{"formula": "2H-phase WSe₂ (P63/mmc) with 2.08% Sb-for-Se substitution (dopant concentration 6.7×10²⁰ cm⁻³)", "case": "neutral dopants periodically arranged in the layered bulk, cell fixed to the undoped r2SCAN+rVV10 one, spin-orbit interaction omitted", "xc": "r2SCAN on r2SCAN+rVV10 geometries", "remark": "not checked against measurements", "number of free holes per dopant atom": 1}
{"formula": "F-43m SiGe with [Zn_Ge] = 1.5×10²¹ cm⁻³ (6.25% of Ge sites)", "case": "ordered alloy, periodically repeated neutral dopants, lattice constants fixed at the undoped r2SCAN values, no SOC", "xc": "TASK on r2SCAN geometries", "remark": "not checked against measurements", "number of free holes per dopant atom": 2}
{"formula": "BAs (F-43m) with Be on 3.12% of the B sites (1.1×10²¹ cm⁻³)", "case": "periodic array of neutral dopants, at the undoped r2SCAN lattice, no spin-orbit coupling", "xc": "TASK on r2SCAN geometries", "remark": "not checked against measurements", "number of free holes per dopant atom": 1}
{"formula": "InAs:Ca (F-43m, N_Ca = 2.8×10²⁰ cm⁻³, 1.56% of In sites)", "case": "ordered doping with neutral centers, lattice parameters constrained to undoped r2SCAN+rVV10 values, excluding spin-orbit coupling", "xc": "LAK on r2SCAN geometries", "remark": "not checked against measurements", "number of free holes per dopant atom": 1}
{"formula": "SiGe (F-43m) at a substitutional Tl doping level of 3.7×10²⁰ cm⁻³ (Si-site dopant fraction x = 1.56%)", "case": "ordered alloy, periodic array of neutral dopants, at the undoped r2SCAN lattice, no spin-orbit coupling", "xc": "r2SCAN", "remark": "not checked against measurements", "number of free holes per dopant atom": 1}